Computed values

H$_{2}$NbBiO$_{6}$ [R$\bar{3}$, rhombohedral] | DFT-PBE | calculated energy gap 0.8 eV
PtCo2NiSi8 [R3m] | SCAN | calculated energy gap 0.0 eV
MgTiO3 [C2/m], +3% biaxial strain in the (001) plane | DFT-r2SCAN | a-axis length 11.49 Å | length of lattice vector b 3.038 Å | c lattice constant 6.438 Å | crystallographic density D$_{x}$ 3.698 g cm⁻³ | average nearest-neighbor distance 1.907 Å | minimum distance from O to its nearest neighbors 1.773 Å [experiment: unstrained MgTiO3 (hexagonal, R-3): density 4 g/cm³ (approximate)]
Lu$_{3}$La$_{3}$Ga$_{2}$O$_{10}$ [Fmm2, orthorhombic] | DFT-r2SCAN | volume 14 A^3/atom
V$_{6}$SiAs [Pm$\bar{3}$, cubic] | SCAN (remark: doubtful: it includes the strain energy of another functional's geometry) | ΔE$_{f}$ -0.5 eV per atom
La2C3 [I-43d], +1.6% biaxial strain in the (001) plane, other dimensions held | DFT-r2SCAN | D(E) averaged from about 0.4 eV below to about 0.4 eV above E$_{F}$ 0.619 states/eV per atom
YScSi$_{2}$O$_{7}$ [C2/c, monoclinic], ordered, space group C2, 33% unlike pairs | AM05 (remark: doubtful: it includes the strain energy of another functional's geometry) | ΔE$_{f}$ -3.2 eV per atom
Pb$_{2}$AsTaO$_{6}$ [Fm$\bar{3}$m, cubic] | DFT-PBE | m$_{h}$* (harmonic average over directions) 0.316 mₑ